Computed values

Calculations on an ordered monolayer of the thiol C12H26S (R-SH → RS* + ½ H2, R = dodecyl) on bare Cu(100) substrate (molecules packed at 4.51 per nm², 2 to a cell) with BEEF-vdW on rev-vdW-DF2 geometries (remark: not checked against measurements; without the metal adatoms that real thiolates bind) yield an average reaction energy per adsorbate (uncoated surface and gas as reference, negative = favourable) of -1.82 eV.
With BEEF-vdW on rev-vdW-DF2 geometries, we obtain for an ordered monolayer of the thiol C11H24S (R-SH → RS* + ½ H2, R = undecyl) on bare W(110) substrate (molecules packed at 3.54 per nm², 1 to a cell) (remark: not checked against measurements) an average reaction energy per adsorbate (uncoated surface and gas as reference, negative = favourable) of -2.87 eV and a Φ_bare of 5.05 eV.
Calculations on an ordered monolayer of the phosphonic acid C11H25O3P (R-PO(OH)2 → RPO3H* + H*, R = undecyl, H* on a surface anion) on pristine α-Al2O3(0001) (molecules packed at 5.11 per nm², 1 to a cell) with optB88-vdW on rev-vdW-DF2 geometries (remark: not checked against measurements; protons moved, so the layer isn't quite the equation's product; includes a rearrangement of the surface) yield an average reaction energy per adsorbate (uncoated surface and gas as reference, negative = favourable) of -4.77 eV.